Calculated properties

When Ag2ZnAsS4 in I-42m is calculated with r²SCAN+SOC, the electronic DOS in a window of about ±0.2 eV centered on the Fermi energy is 0.329 states/eV per atom.